DFT results

- CH3NH(ads) → CH3N(ads) + H(ads) on Si-terminated PtSi(011) (axes b < a < c): harmonic transition-state theory on rev-vdW-DF2 (remark: this method missed its lab check on barriers; the surface itself rearranges) log10 kb (s⁻¹ per site, unit coverages) at 300 °C 4.0
- elementary step Al(CH3)Cl2* → Al(CH3)Cl* + Cl* on the Al-terminated (110) surface of γ-TiAl: harmonic transition-state theory on RPBE//rev-vdW-DF2 log10 of the forward rate constant in s⁻¹ at 200 °C 10.5, log10 of the forward rate constant in s⁻¹ at 300 °C 11.0, log10 of the forward rate constant in s⁻¹ at 400 °C 11.3, log10 kb (s⁻¹ per site, unit coverages) at 300 °C 11.8, common logarithm of the reaction probability per molecule striking the surface from the gas at 300 °C 0.0
- second transition state in the aqueous cleavage of the Si-O bond of Si(NH2)(OH)2-OSiH3 (a cluster model of silicon oxynitride) by F⁻, 3 further explicit waters, etchant at 1 mol/L, associative path; at this point: Si-O breaks: B3LYP-D4/C-PCM Si–O distance to the leaving group 2.526 angstrom, imaginary frequency (absolute value) 81 1/cm
- InGaZnO4 (P2/m), Al on Ga's site next to N on O's site, Ga and Zn ordered in rows, charge +2, spin 1/2, on the O site with 2 Ga and 2 Zn at a mean 1.99 Å, about Cs symmetry, nucleus: Al with 4 O at 1.76 to 2.04 Å and 1 N at 1.85 Å, part of the defect, 1.85 Å from the atom with the most spin: DD-PBE0 on HSE06 geometries ∫(ρ↑ − ρ↓) dV over the atom's Voronoi cell 0.001 electrons
- amorphous In-Ga-Zn oxide (In:Ga:Zn = 4:1:1), O atom (bonded to 3 In; 3.93 Å from the defect) at interstitial H (charge +1; as a hydroxyl; nearest metals In at 2.3 Å, In at 2.6 Å, Zn at 2.6 Å, In at 2.6 Å and In at 2.8 Å): HSE06 on r²SCAN geometries (remark: such values missed their lab check; a learned potential made the glass) NQCC C_Q for ¹⁷O 5.93 MHz
- rutile-type TiO2 with 2 substitutional Nd on the Ti sublattice and 1 vacancy on the O sublattice per 16-formula-unit cell, lowest arrangement found, stress-free, space group P1, the ideal rutile cell's axes a ≤ b: LDA (remark: not checked against measurements; the rutile cell is partly reconstructed; the rutile cell can't hold a distortion that may lower it; the cell is polar, so this may be a frozen ferroelectric's response; undoped rutile TiO2 comes out much too soft; includes local shifts around the defects) P_ionic from formal oxidation states 9.9 μC/cm2
- the reaction SiCl2SiCl3* → SiCl3* + SiCl2* on Si-terminated hexagonal MoSi2(10-11): optB88-vdW//rev-vdW-DF2 (remark: the same calculation in rev-vdW-DF2 missed its lab check) activation barrier relative to the adsorbed reactant 0.37 eV
- hydrogen interstitial close to the amorphous HfO2/amorphous InGaZn4O7 interface, 6.4 Å into the amorphous InGaZn4O7 from interface 2, bonded to 1 O at charge +1, bonded to 1 Ga at charge -1: HSE06 (remark: one site in one model; a metastable level; the glass itself may hold the carrier; this method missed its lab check; includes rebonding) vertical CTL (0 → -1) referenced to the VBM of a-InGaZn4O7 3.17 eV, reorganization energy in the final charge state, q = 0 → -1 1.55 eV, vertical CTL (-1 → 0) referenced to the VBM of a-InGaZn4O7 0.34 eV, reorganization energy in the final charge state, q = -1 → 0 1.28 eV, total mass-weighted displacement, 0/-1 5.8 amu^½ Å
- substitutional Sn at the Nb site 3.3 Å below the Si-terminated NbSi2(10-12) surface: rev-vdW-DF2 (remark: metastable, as a structure with a displaced host atom lies lower) Sn height above the topmost atoms of the clean surface -2.86 angstrom, Sn off-centering distance 0.44 angstrom, distance from the tin atom to its nearest silicon neighbor 2.76 angstrom, distance from the tin atom to its nearest niobium neighbor 3.07 angstrom, net Bader charge of Sn 0.29 e, max. host atom displacement 0.95 angstrom
- Sn-doped BaTiO3 perovskite (2 Sn replacing Ti per 8 f.u.), one quasi-random cell, stress-free, space group Cm, pseudocubic axes a ≤ b ≤ c: LDA (remark: not checked against measurements; the cell is polar, so this may be a frozen ferroelectric's response; includes local shifts around the defects) P_ionic from formal oxidation states 15.3 μC/cm2
- the gas-phase dissociative ionization e⁻ + EtCOMe → CH3CH2C(O)CH2⁺ (rearranged) + H + 2 e⁻, parent molecule: 2-butanone: CCSD(T)//ωB97X-D3(BJ) reaction threshold energy from thermochemistry at 0 K 10.72 eV
- the reaction cyclo[C(C(CH)(CH2))CCHC(CH2)CHCH]* + O* → cyclo[C(C(C)(CH2))CCHC(CH2)CHCH]* + OH* on Ru(10-15): optB88-vdW//rev-vdW-DF2 (remark: the same calculation in rev-vdW-DF2 missed its lab check) energy barrier measured from the isolated adsorbed reactants 1.61 eV
- polar orthorhombic (Pca21) HfO2 with Zr on 25% of the cation sites, with the dopants filling adjacent cation planes in turn, normal to the polar phase's a axis, stress-free, Hf24Zr8O64 cell: r²SCAN+rVV10 volume per cation 33.29 Å^3, avg. polar displacement of anions vs. ideal fluorite lattice sites 0.287 angstrom
- a Si dangling bond (backed by two N and one O) near the interface of Si4O5N2 on Si(001), 1.9 Å into the amorphous Si4O5N2 from interface 1, total charge 0, reaction: Si• + NH3 → Si-NH2 + H: HSE06 (remark: one path at one site in one model; the bonds that change differ from those named; the released atom ends up bonded, not free; not checked against measurements) transition-state energy relative to the isolated neutral dangling bond and gas-phase NH3 0.40 eV, energy change from the isolated neutral dangling bond and gaseous NH3 to the final state -0.82 eV
- 3C-SiC (F-43m), Hf on C's site, charge +2, Hf relaxed off the site, like an interstitial beside a vacancy, no free-carrier scattering: PBEsol (partly with r²SCAN force constants) + T-matrix and Boltzmann transport (remark: the same calculation in r2SCAN missed its lab check on dopants that give free carriers; the defect's scattering is probably a little low; may not be converged in the phonon mesh; from a small supercell, whose images affect the defect strongly) lattice thermal conductivity κL (300 K, 1e17 defects/cm³) 474 W/m·K, lattice thermal conductivity at 300 K for a defect concentration of 1 × 10¹⁸ cm⁻³ 425 W/m·K, phononic thermal conductivity at 300 K with 1 × 10¹⁹ defects per cubic centimetre 281 W/m·K, κL at 300 K with 1 × 10²⁰ defects/cm³ 107 W/m·K
- a-InGaZnO (In:Ga:Zn = 3:1:1), In atom (neighbours O at 2.03, 2.04, 2.09 and 2.15 Å; nearest metal In at 3.22 Å; 2.35 Å from the defect) at an O vacancy (charge +1; the missing O was bonded to 2 In and 2 Zn; nearest metals Zn at 1.7 Å, In at 2.1 Å, Zn at 2.3 Å, In at 2.4 Å and In at 3.8 Å): HSE06 on r²SCAN geometries (remark: not checked against measurements; a learned potential made the glass; it may ionize in a larger cell; this method's Ga and In couplings were 30 to 70% too small in two measured radicals; the isotropic part lacks core polarization; this form is never the stable one in HSE06) isotropic hyperfine constant A_iso of ¹¹⁵In 90.0 MHz, ¹¹⁵In HFCC (smallest-magnitude principal component) 88.0 MHz, A_mid(¹¹⁵In) (hyperfine principal value of intermediate magnitude) 89.0 MHz, ¹¹⁵In A-tensor principal value (largest by absolute value) 94.0 MHz